| formula | space group | case | functional | remark | result |
|---|---|---|---|---|---|
| tetragonal polymorph of HfO2 (P42/nmc) | - | film constrained in plane to the (001) net of the polar phase, biaxially strained by -1%, in its own energetically favored orientation | HSE06 on r2SCAN+rVV10 geometries | the same calculation in r2SCAN+rVV10 missed its lab check | ΔE relative to the polar Pca2_1 film 76.5 meV per formula unit |
| surface reaction SiH2F(a) → SiHF(a) + H(a) on the Si termination of hexagonal MoSi2(10-11) | - | - | harmonic transition-state theory on rev-vdW-DF2 | this method missed its lab check on barriers | log10 of the backward rate constant in site⁻¹ s⁻¹ at 300 °C and unit coverages 7.9 |
| cobalt aluminide | Pm-3m | slip along [001] on the (110) plane, ε_∥ = −2% (biaxial, in-plane, tension positive) | LDA on r2SCAN geometries | not checked against measurements | unstable stacking-fault energy, relaxed only along the normal 2067 mJ/m² |
| gas-phase reaction TeH(iPr) → TeH + iPr | - | - | a collision-limit estimate on r2SCAN-D4//PBE0-D3(BJ) | not checked against measurements; spin-orbit coupling is treated only roughly | upper-bound log10 k(p→∞) at 200 °C, with k in s⁻¹ -2.1; upper-bound log10 k(p→∞) at 300 °C, with k in s⁻¹ 1.4; upper-bound log10 k(p→∞) at 400 °C, with k in s⁻¹ 3.8 |
| amorphous multicomponent oxide with In, Ga and Zn cations in a mole ratio of 1:1:4 | - | Zn atom (bonded to 4 O; 3.01 Å from the defect) at an O vacancy holding one H (charge +1; as H on metal; the missing O was bonded to 1 In and 2 Zn; nearest metals Zn at 1.8 Å, In at 2.0 Å, Zn at 3.0 Å, Zn at 3.1 Å and Ga at 3.1 Å) | DFT (r2SCAN) | not checked against measurements; a learned potential made the glass; without the cell's charged background, about 0.2 eV higher per unit of positive charge; with the core hole its sign may differ | Zn 1s binding energy shift in the initial-state approximation, relative to the Zn mean in the pristine film 0.08 eV; ΔE_B(Zn 1s, initial state) with respect to the same site in the defect-free cell 0.12 eV |
| a free-standing (100) film of 6 cation layers cut from θ (C2/m) Al2O3 | - | indexed on a 11.8 × 2.9 × 5.6 Å cell, 2×1 cell, with 1 NH3 taken up on each face per 33 Å² cell | PBEsol on r2SCAN+rVV10 geometries | not checked against measurements; sensitive to the arrangement of H | size of the vacuum-level shift from one face to the other 0.00 eV |
| freestanding (001)-oriented tetragonal ZrO2 (P42/nmc) thin film with a thickness of 6 cation layers | - | Miller indices referred to a 3.6 × 3.6 × 5.2 Å cell, 2 H2O adsorbed per 26 Å² surface cell on each side | one-shot HSE06 on r2SCAN+rVV10 orbitals and geometries | the same calculation in r2SCAN+rVV10 missed its lab check; the film left that phase as it relaxed, and what it became depends on the search | adsorption energy per H2O relative to the bare film (negative if favorable) -1.230 eV |
| the gas-phase dissociative electron attachment e⁻ + SiFClI2 → SiFClI⁻ + I | - | - | r2SCAN-D4//ωB97X-D3(BJ) | not checked against measurements | E_th (thermochemical, 0 K) 0.20 eV |
| reaction N2H4* + F* → NH2NH* + HF* on the Ir(111) surface | - | - | optB88-vdW//rev-vdW-DF2 | not checked against measurements | ΔE_rxn (species adsorbed separately) -0.20 eV |
| Cl-covered Si(001)-2×1 | - | reaction Si2H6(g) + Cl* → SiH3* + SiH3Cl(g) (exchange with a surface group; the two bonds swap partners) at a surface Ge atom next to Ge, 2.36 nm² cell | r2SCAN+rVV10 | not checked against measurements | E_ads of the unreacted molecule (negative = bound) -0.21 eV; E_rxn (separated products vs. separated reactants) -0.71 eV; energy of the adsorbed products relative to the separated reactants, before desorption -0.58 eV |
| antipolar Pbca phase of Hf0.5Zr0.5O2 with 3.12% Te substitution on the cation sublattice | - | cell and ions relaxed to zero stress, single Zr16Hf15TeO64 SQS cell | r2SCAN+rVV10 | - | effective coordination number (ECN) of O 3.4; average bond length l_av of O 2.140 angstrom |
| the reaction HCOOH* → COOH* + H* on Ru(10-15) | - | - | harmonic transition-state theory on r2SCAN+rVV10//rev-vdW-DF2 | the same calculation in rev-vdW-DF2 missed its lab check on barriers; the saddle is mainly another motion than the bond's breaking | log10 of the forward rate constant in s⁻¹ at 200 °C 11.1; log10 of the forward rate constant in s⁻¹ at 300 °C 11.5; log10 of the forward rate constant in s⁻¹ at 400 °C 11.7; log10 of the backward rate constant in site⁻¹ s⁻¹ at 300 °C and unit coverages 5.3; log10 of the probability of reaction per surface impingement from the gas at 300 °C 0.0 |
| OSG network (SiCOH) of composition Si27C18O45H54 with 1.5 silicon atoms per CH3 group | - | reaction Si-CH3 + H2S → Si-SH + CH4 of one molecule with one Si-CH3 bond, one site picked for a low-lying product, d(Si–C) = 1.84 Å, attacked Si bound to 3 O + 1 C, leaving C to 3 H + 1 Si, ∠Si–C–X = 110°, 111°, 111° | rev-vdW-DF2 on r2SCAN+rVV10 geometries | barely checked against measurements; the glass is a bond-switching model; probably about 0.2 eV too low, to judge by coupled cluster on molecules | reaction barrier measured from the free molecule and the empty glass 2.53 eV; barrier height from the molecule's lowest-energy configuration adjacent to the bond 2.86 eV |
| α-quartz SiO2 | P3221 | Ca migration by the interstitial mechanism, path: the lowest for long-range travel along one line, charge +2 | DFT (r2SCAN) | not checked against measurements | energy barrier to migration with the cell volume changed hydrostatically by -1.5% 0.182 eV; energy barrier to migration with the cell volume changed hydrostatically by +1.5% 0.164 eV; migration barrier E_m (ε_biaxial = -2%, (001) plane) 0.239 eV; migration barrier E_m (ε_biaxial = +2%, (001) plane) 0.128 eV; E_m under [100] uniaxial stress at -1% strain (most favourable orientation) 0.199 eV; E_m under [100] uniaxial stress at +1% strain (most favourable orientation) 0.141 eV |
| otherwise H-passivated Si(001) 2×1 strained −1.5% in plane | - | reaction Cl* + H* → HCl(g) (recombinative desorption) with one atom from each of two neighbouring top atoms that aren't dimerised (SiH-Cl and SiH-H), periodic surface cell, 2.29 nm² | ωB97M-V//r2SCAN+rVV10 | not checked against measurements | net reaction energy to the desorbed, separated products 0.97 eV; reaction energy, final state = products on the surface before desorption 0.83 eV; energy of desorption of the gaseous product 0.14 eV |
| a 4-layer stack of H-MoTe2 in AbA BcB AbA BcB stacking | - | sites lettered from the bottom, anions in capitals, in an applied vertical field D/ε0, positive upward, atoms held fixed | DFT (LDA) | not checked against measurements | calculated E_g at -2 V/nm 0.677 eV; calculated E_g at -1 V/nm 0.759 eV; calculated E_g at -0.4 V/nm 0.792 eV; calculated E_g at 0 V/nm 0.804 eV; calculated E_g at 0.4 V/nm 0.801 eV; calculated E_g at 1 V/nm 0.769 eV |